Simulation summary

tetragonal zinc tin oxide ZnSnO2 [P4mm] by LDA => ΔEf -1.35 eV atom⁻¹
orthorhombic ruthenium molybdenum silicide RuMoSi4 [Cmme] by LDA (remark: doubtful: it includes the strain energy of another functional's geometry) => ΔEf -0.46 eV atom⁻¹
Ru3Rh [P-6m2] by MACE-MPA-0 (machine-learned potential) => ΔEf 0.01 eV atom⁻¹
monoclinic HfGeN2 [C2/m] by PET-OMat-S (machine-learned potential) => ΔEf -0.65 eV atom⁻¹
cubic V6GeGa [Pm-3] by SevenNet-0 (machine-learned potential) => ΔEf -0.27 eV atom⁻¹
tetragonal lanthanum copper germanide LaCu2Ge2 [I4/mmm] by SCAN (remark: doubtful: it includes the strain energy of another functional's geometry) => ΔEf -0.65 eV atom⁻¹
orthorhombic Th-Au compound ThAu [Cmcm] by AM05 => ΔEf -0.61 eV atom⁻¹
cubic vanadium iron boride V2Fe21B6 [Fm-3m] by PBE => ΔEf -0.25 eV atom⁻¹